At the r2SCAN+rVV10 level, Ba₄PtSe₃ (Pm3̄m) shows a formation energy per atom of -1.96 eV per atom.